{"compound": "Sn2LaKO6", "space_group": "P4/mmm", "system": "+0.8% (100) biaxial strain", "method": "PBEsol", "energy relative to the unstrained cell [meV/atom]": 1.574, "mean in-plane stress, positive in tension [GPa]": 2.606}
{"compound": "ReSTe", "space_group": "R3m", "method": "r2SCAN+D3(BJ)", "density of states within about 0.2 eV of the Fermi level [states/eV per atom]": 0.786, "mean Fermi velocity [10⁵ m/s]": 2.907}
{"compound": "Hf2N", "space_group": "P42/mnm", "system": "+3.6% biaxial strain in the (001) plane", "method": "r2SCAN", "lowest optical phonon at the zone centre (negative if imaginary) [cm⁻¹]": -26.06}
{"compound": "InLiB2C2", "space_group": "Imm2", "method": "PBEsol", "density of states within about 0.4 eV of the Fermi level [states/eV per atom]": 0.170}